Computed values

Crystal, Case, Theory, Result
[WO₂(C₉H₆NO)(OH)₂]⁻ in aqueous solution, "distorted octahedral, singlet, ligand bound by 1 phenolic O and 1 ring N; ligand, in any protonation state: 8-hydroxyquinolinate", B3LYP-D4/C-PCM with no outer waters, bond length r(O-H) at the H bearing the most positive charge 0.969 Å; zero-point energy (ZPE) 426.7 kJ mol⁻¹; W coordination number 6
[Mn(C₄H₅O₆)(H₂O)₄]⁺(aq), "octahedral, sextet, ligand bound by 1 alcohol OH and 1 carboxyl O, protonated at alcohol O, carboxyl O and coordinated alcohol O; ligand, in any protonation state: L-tartrate", B3LYP-D4/C-PCM with no outer waters, bond length r(O-H) at the H bearing the most positive charge 0.971 Å; zero-point energy (ZPE) 524.5 kJ mol⁻¹; Mn coordination number 6